DFT results

Calculations on the reaction OH(surface) + HF(g) → F(surface) + H2O(g) on hydroxylated β-Ga2O3(010), with 5.8 terminal OH and 5.8 bridging OH per nm², after replacing 8.7 OH per nm² by F (1.37 nm² cell) with r²SCAN+rVV10 (remark: not checked against measurements; a rebuilt layer, which a real surface needn't reach) yield a mean reaction energy (from zero up to this coverage) of -0.27 eV and a mean reaction energy (from 5.8 per nm² up to this coverage) of -0.21 eV.
Calculations on a Ga_Si-Va_Si pair in zinc-blende Si0.5Ge0.5 (ordered compound, not a random alloy, M_tot(q = +1) = 0 μB, M_tot(q = 0) = 1 μB) with DD-r²SCAN (remark: the same atoms are lower as another defect) yield a mass-weighted displacement ΔQ between the charge states (+1/0) of 5.66 amu^½ Å and a largest displacement of an atom between the charge states (+1/0) of 0.50 Å.